At the DFT-PBEsol level, the band of the rock of CH3 bonded to Si (mixed with the antisymmetric Si-C stretch of CH3 bonded to Si; the 2nd highest in wavenumber of 3 such; 2 modes per cell) at the reacting site after the step SiMe3Cl → SiMe3* + Cl* on clean (100) face of silicon with p(2×2)-ordered buckled dimers (1.2 nm² cell) (remark: not checked against measurements; the product may have lower forms; rough, from few k-points) shows an integrated IR absorption intensity per cell, summed over both in-plane polarisations of 8.9 km/mol. According to DFT-PBEsol, the band of the Si-O stretch of OH bonded to Si (mixed with the motion of the slab's own bonds; 4 modes per cell) on TMS-functionalized SiO2(101) (α-cristobalite, 2.4 OTMS and 2.4 OH per nm²) (1.6 nm² cell) (remark: not checked against measurements; one of several forms of this termination; rough, from few k-points) has an integrated IR absorption intensity per cell, summed over both in-plane polarisations of 280 km/mol.